{"formula": "Y₃N₂", "sg": "Pnma", "xc": "r²SCAN", "formation energy [eV per atom]": -1.5}